SeS in P1, No. 1, P1 chemical order, 67% hetero-pairs / PBE+D3(BJ) / ΔE$_{f}$: -0.02 eV/atom
TiV$_{2}$NbSe$_{8}$ in Cmm2, No. 35 / DFT (LDA) / total magnetic moment per atom: 0.02 μ_B/atom
VSnHfSe$_{6}$ in P3m1, No. 156 / MACE-MPA-0 (machine-learned potential) (remark: doubtful: it includes the strain energy of another functional's geometry) / ΔE$_{f}$: -0.74 eV/atom
Y$_{2}$Hf$_{2}$O$_{7}$ pyrochlore, at a pressure of 16 GPa / DFT-PBEsol (remark: without LO-TO splitting) / maximum zone-center phonon frequency (no LO-TO splitting): 861 1/cm